Simulation summary

## monoclinic hafnia, carbon incorporated on the oxygen sublattice next to a hydrogen interstitial defect (C(O)–H(i)), 4-fold Hf-coordinated O site, mean distance 2.20 Å, total magnetic moment 1 μB for q = -2 and 0 μB for q = -3
HISS results
remark: one charge is never the lowest (negative U); the pair isn't bound at some charges; the host also self-traps holes; such barriers missed their lab check, and real ones can be far lower
activation barrier for capture of a hole at charge -3, Marcus model: 1.91 eV

## diamond cubic Si (Fd-3m), Pt on Si's site next to interstitial Na, net spin 0 μB at charge +1 and 1 μB at charge 0
HISS results
remark: the spin is unsure; the carrier changes its orbital on the way; such barriers missed their lab check, and real ones can be far lower
ΔEb for e⁻ capture (Marcus), initial charge state +1: 0.51 eV